compound	space group	case	functional	result
NiCdF6	#148	-	mBJ	theoretical minimum direct band gap 3.616 eV
CrZr2NbN4	#12	-	r²SCAN	magnetic moment per atom 0.32 μB per atom
WMoIr2Co4	#38	(001) plane strained biaxially by +0.5%	GGA-PBEsol	theoretical E_gap 0.00 eV
ordered PbS0.75Te0.25	#12	uniaxial [100] strain of +0.75%	HSE	theoretical minimum direct band gap 1.005 eV; E(ε) − E(0) 0.238 meV/atom; axial stress under uniaxial loading (tensile positive) 0.388 GPa